DFT results

formula & space group & lab value & functional & result \\
\hline
Sn$_{2}$NbSiS$_{6}$ & P$\bar{1}$, no. 2 & - & r2SCAN+rVV10 & ρ$_{calc}$ 3.95 g/cc; energy relative to the most stable decomposition products 54 meV atom⁻¹; cohesive energy E$_{c}$ 4.46 eV per atom; DOS at the Fermi level 0.26 per eV per atom \\
CrNbO$_{5}$ & P4/nmm, no. 129 & - & r2SCAN+U+rVV10 & ρ$_{calc}$ 4.12 g/cc; energy relative to the most stable decomposition products 105 meV atom⁻¹; DOS at the Fermi level 0.28 per eV per atom \\
Y$_{2}$O$_{3}$ & Fddd, no. 70 & Y2O3 (Ia-3): cohesive energy 6.92 eV per atom; Y2O3 (cubic, Ia-3): density 5.03 g/cm³ (X-ray density) & DFT-r2SCAN & ρ$_{calc}$ 4.62 g/cc; energy relative to the most stable decomposition products 206 meV atom⁻¹; cohesive energy E$_{c}$ 7.02 eV per atom \\
V2AuGe & Pmmn & - & DFT-r2SCAN & ρ$_{calc}$ 10.13 g/cc; energy relative to the most stable decomposition products 174 meV atom⁻¹; cohesive energy E$_{c}$ 4.31 eV per atom; DOS at the Fermi level 0.77 per eV per atom \\
Ba$_{2}$O & P3m1, no. 156 & - & DFT-r2SCAN & ρ$_{calc}$ 4.71 g/cc; cohesive energy E$_{c}$ 4.01 eV per atom; DOS at the Fermi level 0.512 per eV per atom \\
NaMgScWO$_{6}$ & R3, no. 146 & - & DFT-r2SCAN & ρ$_{calc}$ 5.45 g/cc; energy relative to the most stable decomposition products 33 meV atom⁻¹; cohesive energy E$_{c}$ 6.03 eV per atom \\
TaMo$_{4}$C & P2$_{1}$3, no. 198 & - & DFT-r2SCAN & ρ$_{calc}$ 11.15 g/cc; energy relative to the most stable decomposition products 374 meV atom⁻¹; cohesive energy E$_{c}$ 6.21 eV per atom; DOS at the Fermi level 0.94 per eV per atom \\
Cr2WSe5 & P3m1 & - & r2SCAN+rVV10 & ρ$_{calc}$ 6.95 g/cc; energy relative to the most stable decomposition products 86 meV atom⁻¹; cohesive energy E$_{c}$ 4.34 eV per atom \\
Be3CrN4 & Pmn21 & - & DFT-r2SCAN & ρ$_{calc}$ 3.42 g/cc; energy relative to the most stable decomposition products 133 meV atom⁻¹; cohesive energy E$_{c}$ 5.10 eV per atom \\
GaGe$_{3}$N$_{5}$ & Pnma, no. 62 & - & DFT-r2SCAN & ρ$_{calc}$ 5.34 g/cc; energy relative to the most stable decomposition products 80 meV atom⁻¹; cohesive energy E$_{c}$ 4.46 eV per atom \\
ZnInSnSb$_{3}$ & P3m1, no. 156 & - & DFT-r2SCAN & ρ$_{calc}$ 5.58 g/cc; energy relative to the most stable decomposition products 60 meV atom⁻¹; cohesive energy E$_{c}$ 2.56 eV per atom; DOS at the Fermi level 0.11 per eV per atom \\
IrSF & Pmmn, no. 59 & - & r2SCAN+rVV10 & ρ$_{calc}$ 8.92 g/cc; energy relative to the most stable decomposition products 39 meV atom⁻¹; cohesive energy E$_{c}$ 4.82 eV per atom \\
LaPtNbO$_{6}$ & Pc, no. 7 & - & DFT-r2SCAN & ρ$_{calc}$ 7.49 g/cc; energy relative to the most stable decomposition products 55 meV atom⁻¹; cohesive energy E$_{c}$ 6.11 eV per atom \\
MgInAsTe & Pmn2$_{1}$, no. 31 & - & r2SCAN+rVV10 & ρ$_{calc}$ 4.64 g/cc; energy relative to the most stable decomposition products 40 meV atom⁻¹; cohesive energy E$_{c}$ 3.16 eV per atom \\
ZnSc$_{2}$CrO$_{6}$ & Pmc2$_{1}$, no. 26 & - & r2SCAN+U & ρ$_{calc}$ 4.58 g/cc; energy relative to the most stable decomposition products 81 meV atom⁻¹ \\
Mg$_{2}$SiB$_{48}$C$_{2}$ & C222, no. 21 & - & DFT-r2SCAN & ρ$_{calc}$ 2.60 g/cc; energy relative to the most stable decomposition products -3 meV atom⁻¹; cohesive energy E$_{c}$ 6.15 eV per atom \\